According to r²SCAN, Ca3MnP3 (space group Imm2) has an elastic constant (C44) of 32.8 GPa, an elastic constant (C55) of 20.3 GPa and an elastic constant (C66) of 26.0 GPa.
According to r²SCAN, HfZr2Ni3Al3 (space group Amm2) has an elastic constant (C11) of 187 GPa, an elastic constant (C12) of 134 GPa, an elastic constant (C13) of 131 GPa, an elastic constant (C22) of 245 GPa, an elastic constant (C23) of 76.2 GPa and an elastic constant (C33) of 248 GPa.
According to r2SCAN+U, V3O7 (space group C2/c) has an elastic constant (C46) of -8.5 GPa.
At the r²SCAN level, monoclinic Pt2Ni3Si2 (space group C2/m) shows an elastic constant (C11) of 345 GPa, an elastic constant (C12) of 207 GPa, an elastic constant (C13) of 177 GPa, an elastic constant (C22) of 328 GPa, an elastic constant (C23) of 165 GPa and an elastic constant (C33) of 274 GPa.
According to r2SCAN+U, triclinic PtCoCa2O6 (space group P-1) has an elastic constant (C11) of 233 GPa, an elastic constant (C12) of 132 GPa, an elastic constant (C13) of 144 GPa, an elastic constant (C22) of 214 GPa, an elastic constant (C23) of 132 GPa and an elastic constant (C33) of 263 GPa.
According to r²SCAN, rhombohedral UB2C (space group R-3m) has an elastic constant (C11) of 456 GPa, an elastic constant (C12) of 71.8 GPa, an elastic constant (C13) of 68.5 GPa, an elastic constant (C33) of 308 GPa, an elastic constant (C44) of 108 GPa and an elastic constant (C14) of 2.9 GPa.
According to r2SCAN+U, triclinic Ni2AgF6 (space group P-1) has an elastic constant (C24) of -0.6 GPa, an elastic constant (C25) of 3.0 GPa, an elastic constant (C26) of 0.3 GPa, an elastic constant (C34) of -3.4 GPa, an elastic constant (C35) of 1.0 GPa and an elastic constant (C36) of -0.1 GPa.
At the r²SCAN level, tetragonal ZnPt9Mg2 (space group P4/mmm) shows an elastic constant (C11) of 286 GPa, an elastic constant (C12) of 177 GPa, an elastic constant (C13) of 178 GPa, an elastic constant (C33) of 289 GPa, an elastic constant (C44) of 110 GPa and an elastic constant (C66) of 108 GPa.